Calculations on the removal of one surface atom as H2O(g) on rearranged bare monoclinic HfO2(001) after adsorption of 2.8 HCl/nm² (simulation cell with a 1.05 nm² cross-section parallel to the surface) with RPBE//r²SCAN+rVV10 (remark: not checked against measurements; an upper bound) yield a removal energy of the most easily removed site found, with surface species providing any ligands of 1.08 eV.
Calculations on the removal of one surface atom as SiH2(g) on initially bare Si(100), with buckled dimers (p(2×2)), after adsorbing 10.2 H per nm² (1.18 nm² cell) with HSE06//r²SCAN+rVV10 (remark: not checked against measurements; a rebuilt layer, which a real surface needn't reach; an upper bound) yield a removal energy of the most easily removed site found, with surface species providing any ligands of 4.60 eV.